Computed values

HSE06 ΔSCF on r²SCAN geometries run on ZB indium phosphide, S-H pair (S_P–Hᵢ), charge 0, atom: In with 3 P at 2.55 Å and 1 S at 2.58 Å, 2.6 Å from the defect (remark: such values missed their lab check, which had only other elements; one k-point can split like atoms by about 0.3 eV) finished: core-level In 3d binding-energy shift (relative to the perfect crystal) = 0.31 eV
HSE run on baddeleyite-type hafnium oxide, Ca-Sn pair (Ca_Hf–Sn_Hf), charge -1, spin 1/2, about C1 symmetry, nucleus: Ca with 7 O at 2.19 to 2.44 Å, part of the defect, 2.44 Å from the atom with the most spin (remark: this charge is never the stable one) finished: quadrupole coupling eQVzz/h of ⁴³Ca = -4.46 MHz, field-gradient asymmetry η = 0.69, net spin on the atom (in its Voronoi cell) = 0.010 electrons, net s spin on the atom (in its PAW sphere) = 0.002 electrons, net p spin on the atom (in its PAW sphere) = 0.002 electrons, net d spin on the atom (in its PAW sphere) = 0.003 electrons
harmonic transition-state theory on r²SCAN+rVV10//rev-vdW-DF2 run on reaction Ru(C6H6)* → Ru(cyclo[CCHCHCHCHCH])* + H* on Ru(10-15) (remark: the same calculation in rev-vdW-DF2 missed its lab check on barriers; an adsorbate's ring lies on the surface, and has nearly left its metal; the barrier may be too low, as DFT didn't follow the whole path) finished: log10 of the backward rate constant in s⁻¹ (300 °C, per site at unit coverages) = 5.0
r²SCAN+rVV10 run on (0001) surface of InN, hydrogen-terminated away from the reaction site, reaction Ga(C2H5)3(g) + NH2* → NH(Ga(C2H5)2)* + C2H6(g) (exchange with a surface group; the two bonds swap partners) at a surface In atom, H on 3 of every 4 surface atoms, including a neighbouring In, 1.30 nm² slab cell (remark: not checked against measurements; the surface rearranged as it relaxed) finished: reaction energy (from the separated reactants to the separated products) = -1.04 eV, reaction energy (from the separated reactants to the adsorbed products, before desorption) = -1.53 eV, desorption energy of the gaseous product = 0.49 eV
PBEsol on HSE06 geometries run on zinc-blende gallium arsenide, N-H pair (N_As–Hᵢ), charge 0, spin 1/2, about C3v symmetry, nucleus: As with 4 Ga at 2.43 to 2.45 Å, 2.43 Å from the atom with the most spin, mean of 3 alike finished: quadrupole coupling eQVzz/h of ⁷⁵As = 11.7 MHz, net spin on the atom (in its Voronoi cell) = 0.047 electrons
r²SCAN run on amorphous In-Zn-O with In:Zn = 1:3, O atom (bonded to 2 In and 3 Zn; to 2 In and 2 Zn without the defect; 3.81 Å from the defect) at an O vacancy with one H 2.1 Å away (charge -1; as H on metal; the missing O was bonded to 2 In and 2 Zn; the metals nearest to the vacant site are Zn at 1.7 Å, In at 2.0 Å, Zn at 2.3 Å, In at 2.6 Å and Zn at 2.6 Å) (remark: not checked against measurements; a learned potential made the glass; it may ionize in a larger cell; metals trap two of the electrons, and in HSE06 such forms are almost never as stable as charge +1; without the cell's charged background, about 0.2 eV higher per unit of positive charge; with the core hole its sign may differ) finished: initial-state O 1s binding-energy shift (relative to its element's mean in the defect-free film) = 0.50 eV, initial-state O 1s binding-energy shift (relative to the same atom without the defect) = 0.10 eV
LAK ΔSCF on r²SCAN geometries run on amorphous InGaZnO4 of low density (5.53 g/cm³), metal atom (of those within 4 Å) whose 1s level changes most at interstitial H (charge +1) (remark: not checked against measurements; a learned potential made the glass; some sites aren't minima in HSE06; some sites include a lasting rearrangement of the glass) finished: scatter (1σ) of the core-level Zn 2p binding-energy shift (over 13 sites where that is Zn) = 0.25 eV
rev-vdW-DF2 run on surface reaction Al(CH₃CH(CH₂)CH₃)3Cl(ads) → Al(CH₃CH(CH₂)CH₃)3(ads) + Cl(ads) on IrAl(110) with mixed Al/Ir termination (remark: the saddle has no imaginary mode on a rigid slab; the barrier may be too low, as DFT didn't follow the whole path) finished: Al-Cl distance in the transition state (breaking bond) = 4.65 Å, net Bader charge on the adsorbate in the transition state = -0.61 e, zero-point correction to the forward barrier = -0.09 eV
r²SCAN run on zinc-blende GaP (F-43m), S on P's site next to interstitial H, charge 0, C3v symmetry finished: bond length H-Ga (at the defect, 64-site cell, one k-point) = 1.619 Å, mean distance from S to 3 Ga neighbours (for the defect's S, 64-site cell, one k-point) = 2.369 Å, net spin moment = 0 μB
G0W0@ωB97X-D3(BJ)//ωB97X-D3(BJ) run on gaseous Hf(iPr)(NMe2)3, name: tris(dimethylamido)(isopropyl)hafnium (remark: not checked against measurements) finished: binding energy of occupied level 13 (counted from the highest, with levels of like energy grouped) = 15.4 eV, binding energy of occupied level 14 (counted from the highest, with levels of like energy grouped) = 16.0 eV, binding energy of occupied level 15 (counted from the highest, with levels of like energy grouped) = 18.1 eV, binding energy of occupied level 16 (counted from the highest, with levels of like energy grouped) = 19.8 eV, binding energy of occupied level 17 (counted from the highest, with levels of like energy grouped) = 21.6 eV, binding energy of occupied level 18 (counted from the highest, with levels of like energy grouped) = 22.7 eV
RPBE run on diffusion of the Ti self-interstitial along the Σ5 (210)[001] symmetric tilt grain boundary in rock-salt TiN (remark: not checked against measurements) finished: segregation energy from the same defect in bulk TiN (negative if bound) = -7.48 eV
r²SCAN on HSE06 geometries run on monoclinic zirconia (#14), Ge-Ge pair (Ge_Zr–Ge_Zr), charge -1, spin 1/2, about C1 symmetry, nucleus: Ge with 3 O at 1.83 to 1.87 Å, part of the defect and with the most spin (remark: this charge is never the stable one) finished: quadrupole coupling eQVzz/h of ⁷³Ge = 33.3 MHz, net spin on the atom (in its Voronoi cell) = 0.471 electrons